First-principles data

[PBEsol] rhombohedral calcium mercury bromide CaHgBr2 (R-3m, No. 166), in the CaHgI2 lattice: computed energy gap = 3.3 eV
[PET-MAD-S 1.6 (machine-learned potential)] W2Mo3N5 (P-6m2): B0 = 297 GPa
[HSE06+D3(BJ)] trigonal titanium niobium selenide TiNbSe4 (P-3m1, No. 164): volume per atom = 20 Å³/atom
[r2SCAN] α-Mg2C3: volume per atom = 13 Å³/atom
[SCAN] rhombohedral Ge3Si5 (R3m, No. 160), in the Sn3Si5 lattice: computed lowest direct band-gap energy E_dir = 0.459 eV
[r2SCAN+SOC] A15 Nb3Sb, (110) biaxial strain, ε = -1.2%: density of states within about 0.2 eV of the Fermi energy = 0.524 states/eV per atom, E_strain = 5.130 meV atom⁻¹, mean in-plane stress (negative in compression) = -3.777 GPa
[BEEF-vdW] spinel ZnGa2O4 (Fd-3m), +3% uniaxial strain along [110]: E_strain = 5.953 meV atom⁻¹, uniaxial stress (+ tensile, − compressive) = 5.911 GPa
[HSE06] orthorhombic Ca-La-Rh-Ni compound CaLaRhNi (Amm2, No. 38): heat of formation = -0.5 eV/atom